First-principles data

Ga6P5As (P3m1, No. 156), -1% (0001) biaxial strain
functional: PBE+D3
calculated energy band gap: 1.14 eV

SiGe3O8 (Immm, No. 71), -3% (001) biaxial strain
functional: PBE
calculated energy band gap: 2.68 eV